Simulation summary

Formula  Space group  System  Theory  Effective mass of electrons [m0]  measured
rock-salt barium monoxide  Fm-3m  at 1 GPa  PBE+SOC  0.51  BaO (phase not stated) at ambient pressure: electron mass 0.59 m_e (600 K, Hall mobility)